We ran r²SCAN on monoclinic NaBeH₃ in #14 and found that its shortest Be–H bond length is 1.40 Å and its shortest Na–H bond length is 2.19 Å. We ran r²SCAN+rVV10 on monoclinic C₁₈H₁₆O₅ in #9 and found that its shortest C–H bond length is 1.08 Å, its shortest C–O bond length is 1.21 Å and its nearest-neighbour C–C distance is 1.35 Å. We ran r²SCAN on Nd5Zr3Ni16As12 in P-62m and found that its shortest Ni–As bond length is 2.30 Å, its shortest Zr–As bond length is 2.65 Å and its shortest Nd–As bond length is 3.00 Å. We ran r²SCAN on tetragonal NbPd₅P in #123 and found that its shortest Pd–P bond length is 2.45 Å and its shortest Nb–Pd bond length is 2.79 Å. When monoclinic C₁₂H₈MnN₈ in #4 is calculated with r²SCAN+rVV10, the shortest C–H bond length is 1.08 Å, the nearest-neighbour N–N distance is 1.17 Å, the shortest C–N bond length is 1.33 Å and the shortest Mn–N bond length is 2.19 Å. We ran r²SCAN on PdCr2Se4 in Fd-3m and found that its shortest Pd–Se bond length is 2.47 Å and its shortest Cr–Se bond length is 2.52 Å. We ran r²SCAN+rVV10 on C15H14F2O3S in P-1 and found that its shortest C–H bond length is 1.08 Å, its shortest C–F bond length is 1.35 Å, its nearest-neighbour C–C distance is 1.38 Å, its shortest O–S bond length is 1.44 Å and its shortest C–O bond length is 1.46 Å. When rhombohedral Na₄U₃RuN₈ in #166 is calculated with r²SCAN, the shortest U–N bond length is 2.18 Å, the shortest Ru–N bond length is 2.28 Å and the shortest Na–N bond length is 2.55 Å. When tetragonal SrIrGa₅ in #123 is calculated with r²SCAN, the shortest Ir–Ga bond length is 2.57 Å, the nearest-neighbour Ga–Ga distance is 2.64 Å and the shortest Sr–Ga bond length is 3.11 Å. When triclinic NaLiTi₂O₄ in #1 is calculated with r²SCAN+U, the shortest Ti–O bond length is 1.99 Å, the shortest Li–O bond length is 2.18 Å and the shortest Na–O bond length is 2.29 Å. When rhombohedral K₂TiW₃O₁₂ in #166 is calculated with r²SCAN, the shortest W–O bond length is 1.87 Å, the shortest Ti–O bond length is 1.94 Å and the shortest K–O bond length is 2.99 Å. We ran r²SCAN on monoclinic Ca₂Cu₃Zn₂ in #12 and found that its shortest Cu–Zn bond length is 2.47 Å and its shortest Ca–Zn bond length is 2.96 Å. When CuMgMn3O8 in C2/m is calculated with r²SCAN+U, the shortest Mn–O bond length is 1.90 Å, the shortest Cu–O bond length is 1.97 Å and the shortest Mg–O bond length is 2.04 Å. We ran r²SCAN+U on cubic Cu₆CoO₈ in #225 and found that its shortest Cu–O bond length is 1.89 Å and its shortest Co–O bond length is 2.19 Å. When Heusler Rh₂CuSn in #225 is calculated with r²SCAN, the shortest Rh–Cu bond length is 2.66 Å and the shortest Rh–Sn bond length is 2.66 Å. We ran r²SCAN+rVV10 on monoclinic KTl₂OsCl₈ in #10 and found that its shortest Os–Cl bond length is 2.29 Å, its shortest Tl–Cl bond length is 2.88 Å and its shortest K–Cl bond length is 3.20 Å. When tetragonal NbV₂Mo in #123 is calculated with r²SCAN, the shortest V–Mo bond length is 2.65 Å and the shortest Nb–V bond length is 2.74 Å. We ran r²SCAN+rVV10 on tetragonal Y₅IrTe₄ in #139 and found that its shortest Y–Ir bond length is 2.56 Å and its shortest Y–Te bond length is 3.06 Å. When cubic Pa₂Ir₆B in #225 is calculated with r²SCAN, the shortest Ir–B bond length is 2.13 Å and the shortest Pa–Ir bond length is 2.93 Å. We ran r²SCAN on triclinic BaTi₁₀S₁₆ in #2 and found that its shortest Ti–S bond length is 2.38 Å and its shortest Ba–S bond length is 3.34 Å. When monoclinic C₅H₄BrCl₂CuN in #15 is calculated with r²SCAN+rVV10, the shortest H–C bond length is 1.08 Å, the shortest N–C bond length is 1.33 Å, the shortest C–Br bond length is 1.89 Å, the shortest N–Cu bond length is 2.00 Å and the shortest Cu–Cl bond length is 2.27 Å. When Na5AlO4 in Pbca is calculated with r²SCAN, the shortest Al–O bond length is 1.77 Å and the shortest Na–O bond length is 2.22 Å. We ran r²SCAN on ScFe4Ga in F-43m and found that its nearest-neighbour Fe–Fe distance is 2.44 Å, its shortest Fe–Ga bond length is 2.87 Å and its shortest Sc–Fe bond length is 2.87 Å. We ran r²SCAN on rhombohedral Sc₄RuCu₂Al in #166 and found that its shortest Sc–Ru bond length is 2.68 Å, its shortest Sc–Cu bond length is 2.74 Å and its shortest Sc–Al bond length is 2.89 Å. We ran r²SCAN on tetragonal CaY₂AlO in #123 and found that its shortest Ca–O bond length is 2.36 Å, its shortest Y–O bond length is 2.37 Å and its shortest Y–Al bond length is 3.35 Å. We ran r²SCAN on Sr2PtGa3 in Fmmm and found that its shortest Pt–Ga bond length is 2.49 Å, its shortest Sr–Pt bond length is 3.28 Å and its shortest Sr–Ga bond length is 3.34 Å. When monoclinic LiTlIn₂I₄ in #10 is calculated with r²SCAN+rVV10, the shortest Li–I bond length is 3.12 Å, the shortest In–I bond length is 3.35 Å and the shortest Tl–I bond length is 3.38 Å. We ran r²SCAN+rVV10 on monoclinic NaPb₂CeTe₄ in #10 and found that its shortest Ce–Te bond length is 3.17 Å, its shortest Na–Te bond length is 3.19 Å and its shortest Pb–Te bond length is 3.24 Å. When tetragonal Nb₂₁S₈ in #87 is calculated with r²SCAN, the shortest Nb–S bond length is 2.44 Å. When monoclinic K₂Ag₂PbF₆ in #12 is calculated with r²SCAN, the shortest Ag–F bond length is 2.17 Å, the shortest Pb–F bond length is 2.43 Å and the shortest K–F bond length is 2.61 Å. We ran r²SCAN on Sc2Cu2P3 in C2/m and found that its nearest-neighbour P–P distance is 2.23 Å, its shortest Cu–P bond length is 2.28 Å and its shortest Sc–P bond length is 2.61 Å. We ran r²SCAN+U+rVV10 on tetragonal K₃FeCl₅ in #97 and found that its shortest Fe–Cl bond length is 2.30 Å and its shortest K–Cl bond length is 3.05 Å.